{"compound": "a-SiC1.381 (2.342 g/cm3)", "method": "r2SCAN+rVV10", "remark": "a learned potential made the glass", "mean bond length [Å]": 1.869, "formation energy [eV/atom]": 0.426, "pressure [GPa]": -7.9}
{"compound": "a-Si22.2Mg20B2.2O31.1N24.4", "method": "r2SCAN+rVV10", "remark": "a learned potential made the glass", "mean bond length [Å]": 1.876, "formation energy [eV/atom]": -2.11}
{"compound": "non-crystalline SiBMgON (26.9 at.% Si, 6.1 at.% B, 5.4 at.% Mg, 48 at.% O and 13.6 at.% N)", "method": "r2SCAN+rVV10", "remark": "a learned potential made the glass", "mean bond length [Å]": 1.689, "formation energy [eV/atom]": -2.43}